DFT results

| compound | system | functional | remark | net Bader charge of the neon atom [e] | maximum displacement d<sub>max</sub> of any glass atom [angstrom] | deformation energy of the glass [eV] |
|---|---|---|---|---|---|---|
| MgAl<sub>2</sub>O<sub>4</sub> (amorphous) | one Ne atom, at one cell's bottleneck, in a ring of 5 Al, 1 Mg and 6 O atoms, centred 1.8 Å from the nearest atom of the undisturbed glass, closest contact Ne to Mg 2.08 Å, at the transition state | r²SCAN+rVV10 | a learned potential made the glass | -0.07 | 0.32 | 0.57 |
| La<sub>2</sub>Si<sub>2</sub>O<sub>7</sub> (amorphous) | one Ne atom, most favorable site in one cell, center to nearest glass atom 2.68 Å before insertion, shortest contact after insertion 2.73 Å for Ne–O, no thermal motion | r²SCAN+rVV10 | a learned potential made the glass | -0.03 | 0.06 | 0.01 |
| GeSe<sub>2</sub> (amorphous) | one Ne atom, at one cell's bottleneck, in a ring of 10 Ge and 10 Se atoms, centred 2.5 Å from the nearest atom of the undisturbed glass, closest contact Ne to Se 2.78 Å, at the transition state | r²SCAN+rVV10 | a learned potential made the glass | -0.04 | 0.37 | 0.12 |